| crystal | symmetry | system | theory | remark | result |
|---|---|---|---|---|---|
| full-Heusler Co₂FeGa | - | (110) face | r2SCAN | on (110), N next to Co and Fe, H to Co | barrier to splitting adsorbed NH3 in r2SCAN 0.85 eV; barrier to splitting gaseous NH3 in r2SCAN 0.18 eV; transition-state energy for splitting NH3 in r2SCAN 0.178 eV |
| hexagonal GaLaMg | P-62m, #189 | (11-21) face | r2SCAN | on the LaGa side of (11−21), next to La | barrier to splitting adsorbed NH3 in r2SCAN 0.71 eV; transition-state energy for splitting NH3 in r2SCAN -0.148 eV |
| rhombohedral N₄NaZr₃ | R-3m, #166 | (0001) face | r2SCAN | on (0001), N next to Na, H to N and Na | barrier to splitting adsorbed NH3 in r2SCAN 0.38 eV; transition-state energy for splitting NH3 in r2SCAN -0.405 eV |
| orthorhombic Eu₂Si | Pnma, #62 | (001) face | r2SCAN | on (001), next to Eu | barrier to splitting adsorbed NH3 in r2SCAN 0.56 eV; transition-state energy for splitting NH3 in r2SCAN -0.133 eV |
| antiperovskite InNNi₃ | - | (100) face | r2SCAN | on the Ni2N side of (100), N next to Ni, H to N | barrier to splitting adsorbed NH3 in r2SCAN 1.21 eV; barrier to splitting gaseous NH3 in r2SCAN 0.74 eV; energy of NH3's fragments side by side in r2SCAN 0.69 eV; transition-state energy for splitting NH3 in r2SCAN 0.745 eV |
| Ba2MgSn6 | P-3m1 | (20-21) surface | r2SCAN | on (20−21), N next to Ba, H to Ba and Sn | barrier to splitting adsorbed NH3 in r2SCAN 1.53 eV; barrier to splitting gaseous NH3 in r2SCAN 0.84 eV; energy of NH3's fragments side by side in r2SCAN 0.18 eV; transition-state energy for splitting NH3 in r2SCAN 0.838 eV |
| cubic perovskite strontium ferrate(IV) | Pm-3m, #221 | (100) face | r2SCAN | on the FeO2 side of (100), N next to Fe, H to Fe and O | barrier to splitting adsorbed NH3 in r2SCAN 0.61 eV; transition-state energy for splitting NH3 in r2SCAN -0.322 eV |
| tetragonal AlY₂Zn₇ | P-4m2, #115 | (112) face | r2SCAN | on (112), N next to Y, H to Y and Zn | barrier to splitting adsorbed NH3 in r2SCAN 1.17 eV; barrier to splitting gaseous NH3 in r2SCAN 0.04 eV; transition-state energy for splitting NH3 in r2SCAN 0.038 eV |
| Ba4Ag3In | Pmm2 | (001) surface | r2SCAN | on the first side of (001), N next to Ba, H to Ag and Ba | barrier to splitting adsorbed NH3 in r2SCAN 0.88 eV; barrier to splitting gaseous NH3 in r2SCAN 0.35 eV; energy of NH3's fragments side by side in r2SCAN -1.19 eV; transition-state energy for splitting NH3 in r2SCAN 0.352 eV |
| hexagonal AlC₃Ta₄ | P6₃/mmc, #194 | (10-10) face | r2SCAN | on (10−10), next to Ta | barrier to splitting adsorbed NH3 in r2SCAN 1.04 eV; transition-state energy for splitting NH3 in r2SCAN -0.076 eV |
| Nd4Ni3Ga | Pmm2 | (001) surface | r2SCAN | on the first side of (001), N next to Nd, H to Nd and Ni | barrier to splitting adsorbed NH3 in r2SCAN 0.62 eV; energy of NH3's fragments side by side in r2SCAN -1.86 eV; transition-state energy for splitting NH3 in r2SCAN -0.088 eV |
| trigonal CaLaNi₂Si₂ | P-3m1, #164 | (10-12) face | r2SCAN | on (10−12), nearest to Ni | barrier to splitting adsorbed NH3 in r2SCAN 0.67 eV; transition-state energy for splitting NH3 in r2SCAN -0.14 eV; energy of NH3's fragments side by side in r2SCAN -1.06 eV |